DFT results

bare monoclinic HfO2(-111), surface O atom (bonded to 2 Hf, and to Hf of the adsorbate; level with the adsorbate-free surface's top heavy atom) beside the adsorbed product of the step Hf(NMe2)4 → Hf(NMe2)3* + NMe2*, coverage 0.76 per nm² | r2SCAN+rVV10 (remark: the product may have lower forms) | shortest bond length O-Hf: 2.06 Å | longest bond length O-Hf: 2.20 Å | bond length O-Hf (to the adsorbate): 1.97 Å